Computed values

compound & system & functional & remark & Bader charge of Ta (ground state) [e] \\
\hline
Ru(0001), with a full layer of H in fcc hollows & Ta atom (in C16H40N4Ta, which has no bond to the surface; bonded to 4 N) of reacted Ta(NtBu)(NEt2)3 (turned into C16H40N4Ta (with H from the slab, with no bond to the surface)), coverage 0.63 per nm² & r2SCAN on r2SCAN+rVV10 geometries & other products may be lower & 2.35 \\
amorphous HfO2 with 6.7 OH groups/nm² & Ta atom (bonded to 5 F, and to 2 O of the surface) of intact adsorbed TaF5, coverage 0.84 per nm² & r2SCAN on r2SCAN+rVV10 geometries & one small patch, and a learned potential made the glass & 3.12 \\